Calculated properties

[HISS] a C vacancy near the interface of SiO2 on 4H-SiC(1-100), 1.2 Å into the 4H-SiC from interface 2, at a site bonded to 4 Si (remark: one site in one model; shallow levels aren't counted; the carrier is trapped on other atoms nearby; involves a charge that breaks a bond of the interface's own): stable charge with the Fermi level at the VBM of 4H-SiC = 2 e, stable charge with the Fermi level at the CBM of 4H-SiC = -2 e